Calculated properties

C2 Cl4 N3 P1 (space group #63), at 6 GPa / GW (G0W0@HSE06) / theoretical E$_{g}$ (direct) 5.780 eV
Ba3Sc2Bi4 (space group C2/m), +1.5% biaxial strain in the (100) plane / r2SCANh / theoretical E$_{g}$ (direct) 1.161 eV
I2 O1 Se1 (space group #59) / r2SCAN+D3(BJ) / theoretical E$_{g}$ (direct) 1.738 eV
C1 Cl6 Ga4 O1 (space group #160), at 1 GPa / r2SCAN+D3(BJ) / theoretical E$_{g}$ (direct) 3.033 eV
Ba1 O2 Zn1 (space group #152), -1% uniaxial strain along [0001] / r2SCANh / theoretical E$_{g}$ (direct) 3.754 eV
C$_{10}$H$_{4}$Br$_{2}$N$_{4}$S$_{4}$ (space group #14), at 1 GPa / LDA / theoretical E$_{g}$ (direct) 1.244 eV
As2 F6 H8 Ti1 (space group #164) / LDA / theoretical E$_{g}$ (direct) 4.980 eV
Al2 Te3 (space group #44), on the lattice of Ga2Te3 / HSE06 / theoretical E$_{g}$ (direct) 1.749 eV; vs expt.: unstrained Al2 Te3 (hexagonal, P63mc): band gap = 2.3 eV
Na2 Pb1 Se4 Si1 (space group #121) / PBEsol / theoretical E$_{g}$ (direct) 1.453 eV
Sn2GeSe6 (space group P-3m1) / HSE06 / theoretical E$_{g}$ (direct) 1.058 eV
ilmenite CdSnO3 (space group R-3), -1.2% uniaxial strain along [1-100] / HSE06 / theoretical E$_{g}$ (direct) 2.900 eV / energy relative to the unstrained structure 1.069 meV/atom / uniaxial stress (tension positive) -2.188 GPa; vs expt.: unstrained CdSnO3 (ilmenite, R-3): band gap = 3.07 eV
C$_{5}$H$_{6}$N$_{2}$O$_{5}$ (space group #2), -2.4% biaxial strain in the (001) plane / HSE06+D3(BJ) / theoretical E$_{g}$ (direct) 3.695 eV / harmonic mean of the directional hole effective masses 2.164 mₑ
Cd1 Mg1 Se6 Zn4 (space group #156), -1.5% uniaxial strain along [1-100] / HSE06 / theoretical E$_{g}$ (direct) 1.939 eV / harmonic mean of the directional hole effective masses 0.466 mₑ / energy relative to the unstrained structure 1.245 meV/atom / uniaxial stress (tension positive) -0.983 GPa
Hf2 S10 Sn1 Ti2 (space group #12) / vdW-DF-C09 / theoretical E$_{g}$ (direct) 0.631 eV
LiTaS3 (space group Pnma), +3% biaxial strain in the (010) plane / LDA / theoretical E$_{g}$ (direct) 0.867 eV
B1 Ga3 P4 (space group #38) / HSEsol / theoretical E$_{g}$ (direct) 1.554 eV / harmonic mean of the directional hole effective masses 0.243 mₑ
LaCdPO (space group R-3m) / sX-LDA / theoretical E$_{g}$ (direct) 1.854 eV
N2 W1 Zn1 (space group #186), at 10 GPa / HSE06 / theoretical E$_{g}$ (direct) 2.080 eV
F6 Li2 Ti1 (space group #136), at 9 GPa / HSE06 / theoretical E$_{g}$ (direct) 6.808 eV
C$_{14}$H$_{8}$O$_{2}$ (space group #14), at 1 GPa / rVV10 / theoretical E$_{g}$ (direct) 1.863 eV
C4H4As8 (space group P21/c), at 4 GPa / PBE0 / theoretical E$_{g}$ (direct) 0.585 eV
Mg2 Se2 Sn3 Te3 (space group #71), +1.5% biaxial strain in the (001) plane / r2SCAN+rVV10 / theoretical E$_{g}$ (direct) 0.629 eV
N2 Nb1 O6 Sr4 Ta1 (space group #38) / DD-PBE0 / theoretical E$_{g}$ (direct) 1.974 eV / median photon energy of the optical transitions 7.829 eV
C$_{6}$H$_{3}$Br$_{3}$ (space group #15) / r2SCAN+D3(BJ)+SOC / theoretical E$_{g}$ (direct) 3.455 eV